Calculated properties

- B2 AlRh [Pm-3m]: DFT-PBEsol phonon-limited resistivity along the most conductive direction at room temperature 4.41 uOhm cm, resistivity anisotropy ρ_max/ρ_min 1.00, resistivity due to phonon scattering at 77 K, calculated with Ziman's formula 0.52 uOhm cm, phonon-limited (1/ρ)(dρ/dT) at room temperature 0.389 % per K, Drude scattering time τ at room temperature 45.8 fs, PBEsol plasma energy 4.92 eV